Computed values

DD-PBE0 on HSE06 geometries gives Al on Si's site next to interstitial Co in diamond cubic Si in Fd-3m (charge 0, spin 1, about C3v symmetry, nucleus: Si with 4 Si at 2.35 to 2.36 Å, 4.58 Å from the atom with the most spin, mean of 3 alike) a site spin magnetisation (Voronoi-cell integration) of 0.009 electrons.
r2SCAN+rVV10 gives a gain peak (mostly the scissor of NH2 bonded to two Si) in the infrared difference spectrum (after less before, reacting groups only, field normal to the surface, 20 cm-1 line width) of the step N-H* + MoF6 → N-MoF5* + HF on β-Si3N4(0001) with 6.0 NH2 and 6.0 NH per nm² (1.5 nm² cell) (remark: such values missed their lab check in r2SCAN+rVV10; the product may have lower forms) a harmonic normal-mode frequency of 1583 cm⁻¹.